The recoil ejection of SiF2(OH) from the surface of non-crystalline SiO2 with OH, rearranged, then with added HF at an areal density of 4.1 nm⁻² (kick along the outward normal to the group SiF2(OH) as a whole, which has 1 Si-O bond to the surface and whose Si lies 2.76 Å below the highest atom, 1.45 nm² cell at 0 K, one trajectory after a recoil of 15.33 eV) was studied in r2SCAN molecular dynamics (remark: a learned potential made the glass), where its normal translational energy of SiF2(OH) at t = 131.8 fs equals 0.26 eV, its normal translational energy of SiF2(OH) at t = 200.8 fs equals 0.21 eV, its normal translational energy of SiF2(OH) at t = 271.3 fs equals 0.21 eV, its normal translational energy of SiF2(OH) at t = 343.3 fs equals 0.20 eV, its normal translational energy of SiF2(OH) at t = 418.3 fs equals 0.18 eV and its normal translational energy of SiF2(OH) at t = 494.8 fs equals 0.17 eV.